First-principles data

rev-vdW-DF2 run on the reaction Pt(CH3)2(CO)2* → Pt(CH3)2(CO)* + CO* on Si-terminated PtSi(011) (axes b < a < c) (remark: it probably has a faster way to split) finished: Pt-C distance in the transition state (breaking bond) = 2.47 Å, magnitude of the transition state's imaginary frequency (rigid slab) = 75 cm-1, net Bader charge on the adsorbate in the transition state = -0.99 e, zero-point correction to the forward barrier = -0.05 eV